Computed values

Q: What does DD-PBE0 give for O_i in a-In-Ga-Zn-O (In:Ga:Zn = 1:2:1) (at a site where it rests at charge 0 as a peroxide ion, with O bonded to Zn at 2.04 Å, Zn at 2.04 Å, Zn at 2.05 Å, and O bonded to Ga at 2.01 Å, In at 2.20 Å, Fermi level at the conduction band minimum, against ½O2) (remark: a learned potential made the glass; not checked against measurements, and a related check on crystals missed; one site in one model)?
A: The defect formation energy, q = 0 is 0.76 eV.

Task: estimate the optB88-vdW//rev-vdW-DF2 result for cyclo-C(CH2CH3)CH2CH2CH2CH2_ads at the Ni(111) surface (remark: the same calculation in rev-vdW-DF2 missed its lab check; some starts fell apart, so it may be short-lived).
Answer: energy of formation from CH4(g) and H2(g) 4.81 eV

Q: What does HISS give for V_O defect in the interface region of a-HfO2 on a-InGaZnO4 (layer: amorphous InGaZnO4, distance from interface 1: 6.4 Å, bonded atoms: 1 Ga + 2 In + 1 Zn, Fermi level: VBM of a-InGaZnO4, reference: O2 molecules) (remark: one site in one model; the defect moves or rebonds away from this site; not converged with the cell's size; a lower structure may be missing; not checked against measurements)?
A: The formation energy (q = +2) is -3.26 eV.

Task: estimate the HSE06 (relaxed in HSE06) result for N on O's site in amorphous In-Zn oxide (In:Zn = 1:1) (at an O site originally bonded to Zn at 1.93 Å, Zn at 1.95 Å, In at 2.05 Å, Zn at 2.18 Å, Fermi level at the conduction band minimum, against ½N2 and ½O2) (remark: a learned potential made the glass; not checked against measurements, and a related check on crystals missed; one site in one model).
Answer: defect formation energy, q = +1 5.18 eV, defect formation energy, q = 0 4.82 eV and defect formation energy, q = -1 4.31 eV

Q: What does RPBE//rev-vdW-DF2 give for the W(CH3)3(CH) adsorbate on W(110) (remark: the same calculation in rev-vdW-DF2 missed its lab check)?
A: The formation energy relative to W(s), CH4(g) and H2(g) is 3.25 eV.

Q: What does optB88-vdW//rev-vdW-DF2 give for the CH3CHCHC adsorbate on Rh(111) (remark: the same calculation in rev-vdW-DF2 missed its lab check)?
A: The energy of formation from CH4(g) and H2(g) is 3.08 eV.

Q: What does optB88-vdW//rev-vdW-DF2 give for Al/Ir-terminated IrAl(110) with adsorbed COOH (remark: the same calculation in rev-vdW-DF2 missed its lab check)?
A: The formation energy referenced to gas-phase H2O, CH4 and H2 is 0.73 eV.

Task: estimate the HSE06 result for interstitial F in amorphous In2O3 (mean over sites, Fermi level at the conduction band minimum, against ½F2) (remark: a learned potential made the glass; not checked against measurements).
Answer: defect formation energy, q = -1 -2.74 eV

Q: What does DD-PBE0 give for interstitial O in amorphous In-Ga-Zn oxide (In:Ga:Zn = 2:3:1) (at a site where it rests at charge 0 as a peroxide ion, with O bonded to Ga at 1.97 Å, In at 2.33 Å, In at 2.58 Å, and O bonded to In at 2.29 Å, In at 2.43 Å, Fermi level at the conduction band minimum, against ½O2) (remark: a learned potential made the glass; not checked against measurements, and a related check on crystals missed; a single hole may be bound too weakly; one site in one model)?
A: The defect formation energy, q = -1 is -0.40 eV.

Task: estimate the r2SCAN+rVV10//rev-vdW-DF2 result for BO on Al-terminated RuAl(100) (remark: the same calculation in rev-vdW-DF2 missed its lab check).
Answer: formation energy referenced to gas-phase BH3, H2O and H2 -1.90 eV

Q: What does RPBE//rev-vdW-DF2 give for Al/Ni-terminated NiAl(110) with adsorbed CH3N(C)CH2CH2NCH3 (remark: the same calculation in rev-vdW-DF2 missed its lab check)?
A: The formation energy referenced to gas-phase CH4, NH3 and H2 is 8.13 eV.

Q: What does RPBE//rev-vdW-DF2 give for CH3N(CH)CH3 on Al-terminated Al3Ti(110) (remark: the same calculation in rev-vdW-DF2 missed its lab check)?
A: The formation energy referenced to gas-phase CH4, NH3 and H2 is 4.25 eV.

Q: What does DD-PBE0 give for interstitial fluorine in amorphous gallium zinc oxide (Ga:Zn = 1:5) (fluoride site at q = -1, F–Zn bond lengths 1.95 and 2.08 Å, Fermi level at the CBM, referenced to ½F2) (remark: a learned potential made the glass; not checked against measurements; one site in one model)?
A: The defect formation energy, q = -1 is -4.35 eV.

Task: estimate the optB88-vdW//rev-vdW-DF2 result for Rh(CH2CHCH2)(CH2CHCH) adsorbed on Si-terminated MnP-type RhSi(011) (axes b < a < c) (remark: the same calculation in rev-vdW-DF2 missed its lab check; some starts fell apart, so it may be short-lived).
Answer: formation energy relative to Rh(s), CH4(g) and H2(g) 4.86 eV

Q: What does rev-vdW-DF2 give for CH2C on the Sc/Si-terminated ScSi(010) surface (c < a < b setting) (remark: this method missed its lab check)?
A: The energy of formation from CH4(g) and H2(g) is 2.44 eV.

Q: What does RPBE//rev-vdW-DF2 give for Ru(C2H4)Cp(CO)2 adsorbed on Ru(10-11) (remark: the same calculation in rev-vdW-DF2 missed its lab check; a ligand is bound by another atom than usual; some starts fell apart, so it may be short-lived)?
A: The formation energy taking Ru(s), CH4(g), H2O(g) and H2(g) as the reference states is 10.31 eV.

Q: What does HISS give for N on O's site in amorphous InGaZnO4 (cooled at 270 K/ps) (at an O site originally bonded to Ga at 1.87 Å, Ga at 1.92 Å, In at 2.18 Å, Zn at 2.22 Å, Fermi level at the conduction band minimum, against ½N2 and ½O2) (remark: a learned potential made the glass; not checked against measurements, and a related check on crystals missed; one site in one model; may include the glass's own relaxation)?
A: The defect formation energy, q = +1 is 6.29 eV and the defect formation energy, q = -1 is 3.65 eV.

Task: estimate the HISS result for a single F-for-O substitution in an amorphous oxide with cation composition In:Ga:Zn = 2:1:2 (site: O, original coordination: 2 Ga (1.78, 1.91 Å) + 1 In (2.15 Å), Fermi level: CBM, reference states: ½F2 and ½O2) (remark: a learned potential made the glass; not checked against measurements; one site in one model).
Answer: defect formation energy, q = +1 -0.86 eV and defect formation energy, q = -1 1.02 eV

Q: What does DD-PBE0 give for one F atom replacing one O atom in amorphous Ga-Zn oxide (Ga:Zn atomic ratio 2:1) (for E_F at the conduction band minimum and ½F2 and ½O2 reservoirs, at the oxygen site formerly bound to gallium at 1.85 and 2.03 Å and zinc at 2.12 and 2.15 Å) (remark: a learned potential made the glass; not checked against measurements; one site in one model)?
A: The defect formation energy, q = +1 is 0.05 eV.

Q: What does RPBE//rev-vdW-DF2 give for HCO on Co/Si-terminated CoSi(100) with 13.7 preadsorbed Si atoms per nm² (lateral cell area: 1.17 nm²) (remark: the same calculation in rev-vdW-DF2 missed its lab check on clean surfaces; the surface itself rearranges)?
A: The formation energy referenced to gas-phase CH4, H2O and H2 is 1.28 eV.

Task: estimate the RPBE//rev-vdW-DF2 result for the AlH3Cl adsorbate on Cu(111) (remark: the same calculation in rev-vdW-DF2 missed its lab check; some starts fell apart, so it may be short-lived).
Answer: formation energy relative to Al(s), HCl(g) and H2(g) -1.22 eV

Task: estimate the HISS result for one N atom replacing one O atom in amorphous In-Zn oxide (In:Zn atomic ratio 2:1) (for E_F at the conduction band minimum and ½N2 and ½O2 reservoirs, at the oxygen site formerly bound to zinc at 1.96 and 2.04 Å and indium at 2.13 and 2.20 Å) (remark: a learned potential made the glass; not checked against measurements, and a related check on crystals missed; one site in one model).
Answer: defect formation energy, q = +1 6.01 eV and defect formation energy, q = -1 4.09 eV

Q: What does r2SCAN+rVV10//rev-vdW-DF2 give for CH3CH2CH on Si-terminated NiSi2(111) (remark: the same calculation in rev-vdW-DF2 missed its lab check)?
A: The energy of formation from CH4(g) and H2(g) is 2.45 eV.

Q: What does r2SCAN+rVV10//rev-vdW-DF2 give for MoO(C6H6)(ads) on O-precovered Mo(110) with an O areal density of 10.7 × 10^14 cm⁻² (lateral cell area: 1.12 nm²) (remark: the same calculation in rev-vdW-DF2 missed its lab check on clean surfaces; the layer rearranges into a higher form than its reference, and a lower one may exist; the layer has a lower arrangement that the search missed)?
A: The formation energy taking Mo(s), CH4(g), H2O(g) and H2(g) as the reference states is 5.08 eV.